| Formula | Symmetry | System | Method | ΔE_f [eV/atom] | experiment |
|---|---|---|---|---|---|
| Mo0.5Sn0.5Ni3 | Pmmn | random alloy | r2SCAN | -0.07 | - |
| NbAs₁₋ₓPₓ (x = 0.5) | I4₁md | disordered solid solution | r2SCAN | -0.94 | - |
| GeInSe | R-3m | - | r²SCAN+rVV10 | -0.43 | - |
| BaZrₓNb₁₋ₓO₃ (x = 0.5) | Pm-3m | disordered solid solution | r2SCAN | -3.34 | - |
| MoₓW₁₋ₓS₂ (x = 0.897) | R3m | disordered solid solution | r²SCAN+rVV10 | -0.98 | - |
| MnO₈Tc₂ | C2/m | - | r²SCAN+rVV10 | -1.64 | - |
| GaₓFe₁₋ₓP (x = 0.625) | F-43m | disordered solid solution | r2SCAN | -0.25 | - |
| Ca(VₓCr₁₋ₓ)₂O₄ (x = 0.75) | P2₁/c | disordered solid solution | r²SCAN+U | -2.78 | - |
| maldonite (Au₂Bi) | - | - | r2SCAN | 0.02 | - |
| SrWₓMo₁₋ₓO₄ (x = 0.65) | I4₁/a | disordered solid solution | r2SCAN | -2.85 | - |
| TiₓFe₁₋ₓB (x = 0.75) | Pnma | disordered solid solution | r2SCAN | -0.71 | - |
| antimony | Cmce | - | r²SCAN+rVV10 | 0.04 | Sb (amorphous, IV, explosive): formation enthalpy 2.54 kcal/mol, or 0.11 eV/atom (298 K, relative to crystalline Sb III) |